Computed values

According to DFT-r2SCAN, TiSn9O20 in C2/m (remark: without LO-TO splitting) has a highest phonon wavenumber at q = 0 (without LO–TO splitting) of 769 1/cm.